{"compound": "monoclinic intermetallic MoW4", "space_group": "C2/m", "method": "PBE", "⟨d_NN⟩ (Mo site, 8-fold coordination) [angstrom]": 2.753}
{"compound": "monoclinic Mo2CoNiSi8 (molybdenum cobalt nickel silicide)", "space_group": "P2/m", "method": "PBE", "⟨d_NN⟩ (Mo site, 8-fold coordination) [angstrom]": 2.596}